1. hydroxylated m-HfO2(-111) with 2.3 terminal and 2.3 bridging OH groups per nm², band of the skeletal bend at C bonded to C and two O (mixed with the skeletal bend at C bonded to C and three F; the lower in wavenumber of 2 such; one mode per cell) at the reacting site after the step OH* + CF3COOH → O2CCF3* + H2O, lateral cell size 1.3 nm²: r2SCAN+rVV10 (remark: the product may have lower forms) assigned motion's contribution to the vibrational band 67 %
2. clean NiSi(010) (Pnma setting, b the shortest axis), Hf atom (bonded to 4 Cl, and to 2 Ni and Si of the surface) of intact adsorbed HfCl4, coverage 0.89 × 10¹⁴ cm⁻²: r2SCAN ΔSCF on r2SCAN+rVV10 geometries (remark: its lab check passed, but had no case like this; the thin slab distorts; the surface is metastable, as it has a lower form; its calibration, in a metal, may not carry over; less sure for a transition metal in a compound) Hf 4f7/2 BE (vs. E_F, one-point calibration to experiment) 16.30 eV
3. the gas-phase ligand exchange MoOCl4 + AlI3 → MoOCl3I + AlClI2: transition-state theory with Eckart tunneling on ωB97M-V//ωB97X-D3(BJ) (remark: not checked against measurements; part of the path wasn't followed, so the barrier may be higher; overstated, as the saddle lies below the reactants) log10 of the per-collision reaction probability at 100 °C in the high-pressure limit -0.7, log10 of the per-collision reaction probability at 200 °C in the high-pressure limit -1.8, log10 of the per-collision reaction probability at 300 °C in the high-pressure limit -2.5, log10 of the per-collision reaction probability at 400 °C in the high-pressure limit -3.0
4. a fault with a vector of about [0.66 -0.34 0.19], which began as the Al-rich antiphase boundary on (1 1 1) with displacement vector 1/2[1 -1 1] in CsCl-type RhAl: r²SCAN (remark: not checked against measurements; it slid to another displacement vector as it relaxed) antiphase boundary (APB) energy in equilibrium with elemental Al 0.161 J m-2
5. Si, interstitial Ta atom (Ta_{i}), spin state with total moment 1 μB for defect charge 0 and 0 μB for defect charge -1: HSE (remark: such energies were too low in their lab check) vertical photoluminescence energy for electron capture at charge 0 0.08 eV, vertical optical transition energy for electron ionization at q = -1 0.23 eV, classical (Franck-Condon) emission energy for radiative hole capture at charge -1 0.90 eV, vertical valence-band-to-defect transition energy, initial charge 0 1.05 eV
6. amorphous In-Ga-Zn oxide (In:Ga:Zn = 5:1:6), H atom (neighbours Zn at 1.65 Å (which has 3 O), In at 1.88 Å (5 O); nearest O at 2.44 and 2.66 Å) at an O vacancy holding one H (charge 0; as H on metal; the missing O was bonded to 1 In and 3 Zn; nearest metals Zn at 1.9 Å, Zn at 2.0 Å, In at 2.2 Å, Zn at 2.2 Å and Zn at 3.1 Å): r²SCAN (remark: not checked against measurements; a learned potential made the glass; it may ionize in a larger cell; this form is never the stable one in HSE06) isotropic ¹H HFCC 29.3 MHz, weakest principal hyperfine coupling to the hydrogen-1 nucleus 27.5 MHz, A_mid(¹H) (hyperfine principal value of intermediate magnitude) 28.0 MHz, largest-magnitude principal value of the ¹H hyperfine tensor 32.2 MHz
7. Na2Au [I4/mcm, tetragonal], at the r2SCAN equilibrium geometry: GGA-PBEsol resistivity–mean free path product for transport along a, constant-λ approximation 24.2 ×10⁻¹⁶ Ω m², ρ₀λ product along c (constant mean free path approximation) 9.03 ×10⁻¹⁶ Ω m², ρλ product (constant mean free path, from the direction-averaged conductivity) 15.5 ×10⁻¹⁶ Ω m²
8. a-InGaZnO4 at a low density of 5.24 g/cm³, O atom (bonded to 2 In and 1 Zn; to 2 In and 2 Zn without the defect; 2.39 Å from the defect) at an O vacancy holding one H (charge -1; as H on metal; the missing O was bonded to 2 In and 1 Zn; nearest metals In at 1.6 Å, In at 1.8 Å, Zn at 2.2 Å, Zn at 2.6 Å and In at 3.4 Å): LAK on r2SCAN geometries (remark: such values missed their lab check; a learned potential made the glass; metals trap two of the electrons, and in HSE06 such forms are almost never as stable as charge +1) ¹⁷O QCC (C_Q) 3.32 MHz
9. Al3Ni [Pnma, orthorhombic], stoichiometric composition: RPBE + transition-state theory with r2SCAN vibrations (remark: the same calculation in r2SCAN missed its lab check on diffusion in compounds; leaves out a mechanism that could be faster; a lower path may exist) Arrhenius activation energy of the c-axis mass-transport diffusion coefficient of complete formula units (not a tracer coefficient) at 300 °C 2.33 eV, log10 of the mass-transport (not tracer) diffusion coefficient of whole formula units in cm²/s at 100 °C along the c axis -31.6, log10 of the mass-transport (not tracer) diffusion coefficient of whole formula units in cm²/s at 300 °C along the c axis -20.6, log10 of the mass-transport (not tracer) diffusion coefficient of whole formula units in cm²/s at 400 °C along the c axis -17.6
10. TiO2 in the amorphous state, reaction Ti-O + NH3 → Ti-NH2 + H-O of one molecule with one Ti-O bond, single reaction site picked for a low TS: breaking bond 1.92 Å, first shell of attacked Ti 5 O, first shell of leaving O 3 Ti, angles to the bond at leaving atom 105° and 114°: rev-vdW-DF2 on r2SCAN+rVV10 geometries (remark: barely checked against measurements; a learned potential made the glass; other bonds change too; probably about 0.2 eV too low, to judge by coupled cluster on molecules; the search is unsure in glasses with a metal; includes the molecule's move from another atom, where it may react more easily; the attacked bond doesn't fully break) energy barrier relative to the most stable pre-reaction complex at the bond 1.18 eV
11. α-cristobalite SiO2(101) with 4.9 single silanols per nm², reaction Ga-O-H* + Hf(NMe2)4 → Ga-O-Hf(NMe2)3* + HNMe2 (next cycle's ligand exchange; following O-H* + GaMe3 → O-GaMe2* + CH4 and then O-GaMe2* + H2O → O-GaMe(OH)* + CH4 and then O-GaMe(OH)* + H2O → O-Ga(OH)2* + CH4; the grafted Ga is bonded to one O and one OH of the surface), 1.63 nm² cell: rev-vdW-DF2//r2SCAN+rVV10 (remark: r2SCAN+rVV10 missed its lab check on barriers; a barrierless path may exist; a lower path may exist; other bonds change too) E_a (relative to the path's starting point) 0.42 eV, ΔE‡ measured from the infinitely separated reactants -1.45 eV, reverse reaction barrier relative to the adsorbed product state 1.28 eV, overall activation energy, largest rise from any state to a later one, with desorption included 1.57 eV
12. clean Si-Co-Si trilayer-terminated CoSi2(111), C atom (bonded to 2 H and C, and to Si of the surface; one of 2 alike) of intact adsorbed C2H4, coverage 0.91 × 10¹⁴ cm⁻²: r2SCAN ΔSCF on r2SCAN+rVV10 geometries (remark: not checked against measurements) binding-energy shift ΔE_B of the C 1s level from that of C bound to 2 H and one C in gaseous C2H4 after addition of the adsorbate-free surface's work function φ -2.07 eV, C 1s BE shift due to initial-state effects (reference: C attached to 2 H and one other C in an isolated C2H4 molecule, after addition of the work function of the surface without adsorbate) 1.05 eV, final-state effect on the carbon 1s core-level shift from carbon bonded to 2 H and another C in an isolated C2H4 molecule after vacuum-level alignment with the adsorbate-free surface's work function -3.12 eV
13. Mo monomer on W(110) with a quarter of the first-layer atoms replaced by Ti: RPBE (remark: not checked against measurements; the added element's arrangement is assumed) adatom migration barrier for hopping in the most favourable direction 1.354 eV
14. polar o-phase of Hf0.5Zr0.5O2 (Pca2_1) with Si substituting 6.25% of the cations and 1.56% of the O sites left vacant without charge compensation, stress-free, Hf15Zr15Si2O63 SQS supercell, one configuration: GGA-PBEsol (remark: not checked against measurements; uncertain, as one strain is very soft) K_VRH 192 GPa, Hill average of the shear modulus, μ_H 75 GPa
15. an isolated pair of neutral I and Ba atoms, lowest electronic state found, classical scattering by the repulsive part of the potential, by centre-of-mass energy: scalar-relativistic PBE0 (remark: not checked against measurements) diffusion cross section at 100 eV 6.78 Å², diffusion cross section at 300 eV 4.09 Å², diffusion cross section at 1000 eV 2.20 Å², diffusion cross section at 3000 eV 1.15 Å²
16. gaseous Cr(CO)5(NMe3): PBE0-D3(BJ) dipole moment 5.81 D, orbital energy of the HOMO -6.39 eV, computed frontier orbital energy gap 4.75 eV, zero-point energy (ZPE) 439.8 kJ/mol, standard molar entropy at 298 K 529 J/(mol K), harmonic frequency of the strongest IR band 2048 cm-1
17. electron-attachment-induced cleavage of vapor-phase SnCl(NH2)3 into neutral Sn(NH2)3 and the atomic chlorine anion: r2SCAN-D4//ωB97X-D3(BJ) (remark: not checked against measurements) 0 K thermochemical limit for the reaction 0.21 eV
18. bare Pt(111), reaction HfCl4 → HfCl3* + Cl* at a full inhibitor layer of acetic acid (bound by AcOH → C2H3O2* + ½ H2; 7.2 per nm²), less one molecule per cell,, 1.67 nm² cell, gas at 10 Pa: transition-state theory on optB88-vdW//r2SCAN+rVV10 (remark: not checked against measurements; an inhibitor lifts off the surface, over an unknown barrier; includes a rearrangement of the surface; the inhibitors move aside, over an unknown barrier; the product can fall back, so it assumes a further step that takes 1 s; with estimated vibrations) log10 of the site-normalized net reaction rate in s⁻¹ at 150 °C, with competing channels neglected 4.1, log10 of the site-normalized net reaction rate in s⁻¹ at 250 °C, with competing channels neglected 1.6, log10 of the site-normalized net reaction rate in s⁻¹ at 350 °C, with competing channels neglected -0.6
19. perovskite SrTiO3:Hf (2 Hf_Ti per 8 f.u.), one quasi-random cell, stress-free, space group Cc: r2SCAN+rVV10 (remark: not checked against measurements; functionals give different space groups) mean bond distance around Sr 2.721 Å, min. Sr bond length 2.475 Å, effective co-ordination number of strontium 10.4, largest strontium shift from the ideal position 0.16 Å, mean bond distance around Hf 2.051 Å, min. Hf bond length 2.019 Å
20. amorphous mixed oxide of indium, gallium and zinc in the atomic proportions 1:3:2, Zn atom (bonded to 4 O; 2.81 Å from the defect) at interstitial H (charge -1; as a hydroxyl; nearest metals Ga at 2.3 Å, Zn at 2.5 Å, Ga at 2.8 Å, Zn at 2.8 Å and Ga at 2.9 Å): HSE06 on r2SCAN geometries (remark: such values missed their lab check; a learned potential made the glass; metals trap two of the electrons, and in HSE06 such forms are almost never as stable as charge +1; the sign means little, as η is near 1) C_Q(⁶⁷Zn) -27.1 MHz
21. WF6 adsorbed on the hydroxylated (10-10) surface of wurtzite ZnO carrying 3.0 terminal OH, 3.0 bridging OH and 3.0 H2O per nm², intact molecule, surface coverage 0.75 nm^-2: HSE06-D3//r2SCAN+rVV10 (remark: not checked against measurements; a bond of the surface opens) adsorption energy E_ads (negative = exothermic) -1.69 eV
22. amorphous ternary oxide containing indium and gallium in a mole ratio of 2 to 1, O atom (bonded to 5 In; 3.21 Å from the defect) at an O vacancy (charge 0; the missing O was bonded to 4 In; nearest metals In at 1.9 Å, In at 2.1 Å, In at 2.2 Å, In at 2.6 Å and In at 3.6 Å): HSE06 on r2SCAN geometries (remark: such values missed their lab check; a learned potential made the glass; it may ionize in a larger cell) ¹⁷O QCC (C_Q) -2.00 MHz
23. CH3C(CH)O(a) → CH3C(C)O(a) + H(a) on the Mo(110) facet: rev-vdW-DF2 (remark: this method missed its lab check) E_TS − E_IS, with the adsorbed reactant as initial state 0.70 eV
24. formation of the CHBrI⁺/I⁻ ion pair in electron collisions with free CHBrI2 molecules: PBE0-D3(BJ)//ωB97X-D3(BJ) (remark: not checked against measurements) 0 K thermochemical limit for the reaction 6.85 eV
25. zinc-blende SiGe [F-43m, cubic], interstitial F atom (F_{i}), an ordered alloy, charge +1, atom: Si with 1 F at 1.69 Å and 3 Ge at 2.37 Å, 1.7 Å from the defect: r2SCAN ΔSCF (remark: such values missed their lab check; metastable, as the same atoms form a lower defect; one k-point can split like atoms by about 0.3 eV; the frozen core may make Si's shifts 10 to 20% too large) Si 2p core-level shift relative to the perfect crystal 1.36 eV, initial-state term of ΔE_B(Si 2p) (defective minus perfect crystal) 1.13 eV, final-state contribution to the Si 2p core-level shift relative to the perfect crystal 0.23 eV
26. Ir/Ir(111), single adatom at a B-type step with alternating Ir and Bi edge atoms: r2SCAN+rVV10 (remark: this method missed its lab check on metal adatoms; the adatom is metastable, as it's lower once it enters or rearranges the surface; the added element's arrangement is assumed) E_ads(step foot) relative to the gas-phase atom (negative = exothermic) -6.199 eV
27. β-Si3N4(0001) with 6.0 NH2 and 6.0 NH per nm², etch step (*N)2(*NH)Si(NH2) + HF(g) → (*N)(*NH)SiF(NH2) + *NH (HF breaking the Si-N back bond (to *N)), 1.50 nm² cell: rev-vdW-DF2//r2SCAN+rVV10 (remark: not checked against measurements) adsorption energy of the unreacted molecule (negative = exothermic) -0.73 eV
28. surface-fluorinated α-Al2O3(0001), 10.2 F nm⁻², reaction Al(NH3)* + NH3(g) → Al(NH3)2* at a top Al atom (originally bonded to 3 F and 3 O), restructured surface, 1.37 nm² supercell: rev-vdW-DF2//r2SCAN+rVV10 (remark: not checked against measurements; a state may be metastable; the starting site has a lower form; the surface has many rebuilt forms, and lower ones may exist) reaction energy for uptake of the ligand -0.96 eV
29. heavily bismuth-doped 3C-SiC (F-43m, doping concentration 1.5×10²¹ cm⁻³, 3.12% C-site substitution), regularly spaced neutral dopants, constrained to the pristine r2SCAN cell: r²SCAN (remark: not checked against measurements) SOC-induced change in E_F − E_CBM (undoped host, rigid-band approximation, same electron concentration) 0.000 eV
30. aqueous oxidation of the Ge-Ge bond of GeH(GeH3)(SiH3)-GeH3 (a cluster model of SiGe) by HO2⁻, +3 explicit H2O, 1 M etchant, 1-step oxidation: LC-ωPBE-D3(BJ)/SMD//B3LYP-D4 (remark: this method missed its lab check; the change with temperature is unreliable; ωB97M-V's barriers for Ge and SiGe are far above those from measured etch rates) base-10 logarithm of the per-bond Eyring rate in s⁻¹ at 80 °C and an etchant concentration of 1 mol L⁻¹ -11.1
31. gaseous AlH2(NHMe), name: dihydrido(methylamido)aluminium: CCSD(T)//ωB97X-D3(BJ) (remark: not checked against measurements; the ion is at best metastable) adiabatic EA -0.14 eV, VDE (anion) 0.49 eV
32. aqueous cleavage of the Si-O bond of Si(OH)-O at a bridgehead of the cage Si(OSiH2O)3SiH (a cluster model of SiO2) by HF with H3O⁺, microsolvated by 3 additional H2O, c(preassociated etchant) = 1 mol/L, associative path: PBE0-D3(BJ)/SMD//B3LYP-D4 (remark: this method missed its lab check; the change with temperature is unreliable) log₁₀(k_TST/s⁻¹) per bond (80 °C, [preassociated etchant] = 1 M) 0.0